## (010) C₁₄H₁₆CdN₂O₆S surface [C2/c, #15], terminated by 2 H (out of H₂S) over 2 C (out of C₆H₄O₄), 2 H, a half layer of C, 2 H, C₄H₄O₄ (out of C₆H₄O₄), S (out of H₂S) and C₂N₂
r2SCAN+rVV10 results
surface energy: 0.3 J/m2

## (100) inverse perovskite Ba₃PbO surface, terminated by a half layer of Ba₂O over BaPb
r2SCAN+rVV10 results
surface energy: 0.7 J/m2

## (101) ZrGeO₄ surface [I4₁/amd, #141], terminated by Zr over 2 O
r2SCAN meta-GGA results
surface energy: 1.5 J/m2

## (100) PbCl2-type EuCl₂ surface, terminated by Cl over Cl
r2SCAN+rVV10 results
surface energy: 0.5 J/m2

## (010) Sr₂PtSn₂ surface [C2/m, #12], terminated by Sr₂PtSn₂ over Sr₂PtSn₂
r2SCAN meta-GGA results
surface energy: 0.8 J/m2

## Sr3Se2S [P-3m1], (10-11) surface, ending in half a plane of Sr over Se, Sr and S
r2SCAN+rVV10 results
surface energy: 0.8 J/m2

## (010) GeF₂ surface [P2₁2₁2₁, #19], terminated by a half layer of Ge over F, F, F, F, 2 Ge and F
r2SCAN+rVV10 results
surface energy: 0.2 J/m2

## (001) CoB surface [Pnma, #62], terminated by CoB over CoB
r2SCAN meta-GGA results
surface energy: 3.4 J/m2